DFT results

Formula & Space group & Functional & Result \\
\hline
cubic AgS$_2$ & Pa$\bar{3}$ & isotropic Eliashberg theory in PBEsol & T$_c$ (isotropic Migdal–Eliashberg) 2.8 K \\
trigonal RbScW$_2$O$_8$ & P$\bar{3}$m1 & hybrid DFT (HSE06) & calculated energy gap 5.83 eV \\
monoclinic Bi$_2$MgTiO$_6$ & P2$_1$/c & r2SCAN, of the electrons alone, at long wavelengths & index of refraction (n) 2.555; birefringence Δn 0.071 \\
tetragonal BaPtSn$_3$ & I4mm & DFT (r2SCAN) & formation energy from the elements -0.73 eV/atom \\